{"compound": "RhAsSe", "space_group": "Pca21", "method": "DFT (PBEsol)", "cell volume per atom [Å³/atom]": 17.3}
{"compound": "Cd2AlBiO6", "space_group": "R3", "method": "DFT (PBEsol)", "cell volume per atom [Å³/atom]": 11.7}
{"compound": "YZr2NbO8", "space_group": "I-4", "method": "HSE06 hybrid DFT", "cell volume per atom [Å³/atom]": 11.6}
{"compound": "Ta5W", "space_group": "P4/mmm", "method": "HSE06 hybrid DFT", "cell volume per atom [Å³/atom]": 17.7}